Computed values

* film of Ta (110) on LaAlO3 (11−20) (rhombohedral perovskite structure): r2SCAN+rVV10 (remark: this method failed a lab check: a work of adhesion's change between two substrates) work of separation 2.05 J/m², work of adhesion (at most twice the metal's surface energy) 2.05 J/m², contact angle 106 degrees
* Pb(111) on ZnO(10−10) (wurtzite structure): r2SCAN+rVV10 spacing 2.42 Å
* CaB2O4 (101) [Pbcn]/SrSe (100) [Fm-3m]: r2SCAN+rVV10 with HSE06 band edges valence offset (film less substrate) -3.47 eV, conduction offset (film less substrate) 0.81 eV
* Ag(111) on MoSi2(001) (molybdenum disilicide structure): r2SCAN+rVV10 work of separation 2.22 J/m², work of adhesion (at most twice the metal's surface energy) 2.22 J/m², contact angle 37 degrees, spacing 2.15 Å
* film of Ni (111) on Ga2O3 (01−12) (corundum structure): r2SCAN+rVV10 (remark: this method failed a lab check: a work of adhesion's change between two substrates) work of separation 1.96 J/m², work of adhesion (at most twice the metal's surface energy) 1.96 J/m², contact angle 102 degrees
* Mg(0001) on C(111) (diamond structure): r2SCAN+rVV10 (remark: this method failed its lab check) work of separation 0.90 J/m², work of adhesion (at most twice the metal's surface energy) 0.90 J/m², contact angle 69 degrees
* bilayer with Mo0.75W0.25Se2 on top of HfSe2: r2SCAN+rVV10 with HSE06 band edges electron barrier from the lower sheet into the upper 0.962 eV
* Cu(111) on LiGaO2(010) (β-NaFeO2 structure): r2SCAN+rVV10 spacing 1.79 Å